Calculated properties

Pd, slab cut parallel to the (311) plane, about 10 Å thick; DFT (PBE); computed energy gap 0.00 eV
Zr4CrN5 [Immm]; DFT (PBEsol); formation energy from the elements -1.61 eV per atom
PbSiCS [R3m], two-dimensional crystal, 2 layers; revPBE+D3(BJ)+SOC; cleavage energy 0.36 J m-2
ordered PbSe0.5Te0.5 [Pmc21], (010)-oriented surface, 22.6 Å film; DFT (PBE) (remark: doubtful: it includes the strain energy of another functional's geometry); γ_surf 0.24 J m-2
LiAgF4 [P21/c], (001) surface, 12.1 Å film; r²SCAN+SOC (remark: doubtful: it includes the strain energy of another functional's geometry); γ_surf 0.22 J m-2
Zr2Fe2AsI [R3m], Pb_{As} center, 1 in 4; DFT (PBE); lattice constant a 4.262 angstrom; c lattice constant 20.98 angstrom; mean dopant–neighbour distance over the 10 closest atoms 2.870 angstrom; per-atom volume change ΔV/V0 2.592 %
ordered Mg0.5Zn0.5O [P4/mmm], (110)-oriented surface, 6.4 Å film; hybrid DFT (HSE06); IP 5.58 eV
ordered In0.75Ga0.25N [Cm], (010)-oriented surface, 3.4 Å film; PBEsol+D3(BJ); IP 5.35 eV